Calculated properties

adsorbate-free α-MoO3(010), ligand transfer O* + SO2Cl2 → O-SO2Cl* + Cl*, which hands Cl to a top Mo atom (originally bonded to 6 O), 1.29 nm² cell / r2SCAN+rVV10 (remark: the slab may be too thin) / length of the new Cl-Mo bond in the product 2.29 Å / length of the new S-O bond in the product 1.56 Å